Simulation summary

Within DFT (r2SCAN), hexagonal GdAu₂Zn₃ (P6/mmm) is found to have a 400–700 nm absorption cross section per volume of a sphere in water in the small-particle limit of 23 μm²/μm³ and a 700–1350 nm absorption cross section per volume of a sphere in water in the small-particle limit of 4.6 μm²/μm³.
Within DFT (r2SCAN), tetragonal La₂Zn₄AlSi₃ (P-4m2) is found to have a 400–700 nm absorption cross section per volume of a sphere in water in the small-particle limit of 12 μm²/μm³ and a 700–1350 nm absorption cross section per volume of a sphere in water in the small-particle limit of 4.7 μm²/μm³.
orthorhombic Sc₆RuPt₅ (Cmmm) was studied in DFT (r2SCAN), where its 400–700 nm absorption cross section per volume of a sphere in water in the small-particle limit equals 27 μm²/μm³ and its 700–1350 nm absorption cross section per volume of a sphere in water in the small-particle limit equals 6.1 μm²/μm³.
Within DFT (r2SCAN), monoclinic Sr₄Cu₂Zn₃ (C2/m) is found to have a 400–700 nm absorption cross section per volume of a sphere in water in the small-particle limit of 36 μm²/μm³ and a 700–1350 nm absorption cross section per volume of a sphere in water in the small-particle limit of 5.3 μm²/μm³.
tetragonal Ca₂Cu₃ZnP₄ (P-4m2) was studied in DFT (r2SCAN), where its 400–700 nm absorption cross section per volume of a sphere in water in the small-particle limit equals 11 μm²/μm³ and its 700–1350 nm absorption cross section per volume of a sphere in water in the small-particle limit equals 9.9 μm²/μm³.
ScMg2Bi (P4/mmm) was studied in DFT (r2SCAN), where its 400–700 nm absorption cross section per volume of a sphere in water in the small-particle limit equals 17 μm²/μm³ and its 700–1350 nm absorption cross section per volume of a sphere in water in the small-particle limit equals 7.3 μm²/μm³.
cubic LaAg₄Zn (F-43m) was studied in DFT (r2SCAN), where its 400–700 nm absorption cross section per volume of a sphere in water in the small-particle limit equals 20 μm²/μm³ and its 700–1350 nm absorption cross section per volume of a sphere in water in the small-particle limit equals 4.2 μm²/μm³.
Within r²SCAN+rVV10, tetragonal Y₂NiSb₄ (P-4m2) is found to have a 400–700 nm absorption cross section per volume of a sphere in water in the small-particle limit of 20 μm²/μm³ and a 700–1350 nm absorption cross section per volume of a sphere in water in the small-particle limit of 5.0 μm²/μm³.
Within DFT (r2SCAN), Cu2NiSi (P4/mmm) is found to have a 400–700 nm absorption cross section per volume of a sphere in water in the small-particle limit of 21 μm²/μm³ and a 700–1350 nm absorption cross section per volume of a sphere in water in the small-particle limit of 7.0 μm²/μm³.
Within r²SCAN+rVV10, monoclinic InSbTe₂ (P2₁/m) is found to have a 400–700 nm absorption cross section per volume of a sphere in water in the small-particle limit of 13 μm²/μm³ and a 700–1350 nm absorption cross section per volume of a sphere in water in the small-particle limit of 1.8 μm²/μm³.
Within DFT (r2SCAN), tetragonal MgRh₅Al₄ (P4/mmm) is found to have a 400–700 nm absorption cross section per volume of a sphere in water in the small-particle limit of 18 μm²/μm³ and a 700–1350 nm absorption cross section per volume of a sphere in water in the small-particle limit of 6.1 μm²/μm³.
Within DFT (r2SCAN), tetragonal Ni₂AgAl₃ (P4/mmm) is found to have a 400–700 nm absorption cross section per volume of a sphere in water in the small-particle limit of 16 μm²/μm³ and a 700–1350 nm absorption cross section per volume of a sphere in water in the small-particle limit of 8.4 μm²/μm³.